C1 Y3 [Immm], point defect Zr_Y (site 1 of 2), 1 in every 27 substituted / r²SCAN+SOC (remark: doubtful: it includes the strain energy of another functional's geometry) / substitution energy: -0.12 eV
Cs4 Cu1 K1 O2 Se1 [P4/mmm], point defect Br_Se, 1 in every 4 substituted / HSE06 / substitution energy: 0.15 eV
hexagonal zirconium(II) oxide, point defect Li_Zr (3-fold site), 1 in every 18 substituted / PBEsol / substitution energy: 2.18 eV
Al3 As6 Ga5 Sb2 [Pm], point defect Te_Sb (next to 1 Al and 3 Ga), 1 in every 4 substituted / PBEsol / substitution energy: 0.27 eV
Cd4HgS3Te2 [Cm], Bi substituting for Te (next to 2 Cd and 2 Hg), 1 in 6 / r²SCAN+SOC (remark: doubtful: it includes the strain energy of another functional's geometry) / substitution energy: 1.54 eV
Ag2 Ba1 Ge1 Se4 [I222], point defect Ga_Ge, 1 in every 4 substituted / r²SCAN+SOC (remark: doubtful: it includes the strain energy of another functional's geometry) / substitution energy: -0.72 eV
Al2 Ir3 Mn1 [P-3m1], point defect Ga_Al, 1 in every 12 substituted / HSE06 (remark: doubtful: it includes the strain energy of another functional's geometry) / substitution energy: 1.03 eV
CuAs7PS7Br [P21/c], Se substituting for Br, 1 in 4 / rVV10 / substitution energy: 1.85 eV
O1 Zr2 [P-3m1], point defect N_O, 1 in every 9 substituted / LDA (remark: doubtful: it includes the strain energy of another functional's geometry) / substitution energy: 1.54 eV
orthorhombic PtSi [Pnma], Al substituting for Pt, 1 in 16 / r²SCAN (remark: doubtful) / substitution energy: 2.09 eV
tetragonal SrCuO2, point defect Ag_Cu, 1 in every 8 substituted / PBEsol / substitution energy: 1.05 eV
Ag1 Pd3 [Cmmm], point defect Cd_Pd (next to 4 Ag and 8 Pd), 1 in every 27 substituted / LDA (remark: doubtful: it includes the strain energy of another functional's geometry) / substitution energy: -1.11 eV